Computed values

r2SCAN run on monoclinic AsO4Y (space group P2_1/c) finished: yttrium 4d occupation number per atom = 1.1, occupied Y 4d band centre relative to the VBM = -2.76 eV, arsenic 4s occupation number per atom = 0.5, occupied As 4s band centre relative to the VBM = -7.90 eV, arsenic 4p occupation number per atom = 1.2, occupied As 4p band centre relative to the VBM = -4.44 eV
r2SCAN run on tetragonal B2GaRh2 (space group I4/mmm) (remark: metallic, and in good metals electrons carry most of the heat) finished: ratio of bulk modulus to shear modulus = 2.76, longitudinal elastic wave velocity (vl) = 6.13 km s⁻¹, transverse acoustic velocity = 3.03 km s⁻¹, vm = 3.40 km s⁻¹, Debye temp. = 454 K, glass limit of κ_lat = 1.4 W/mK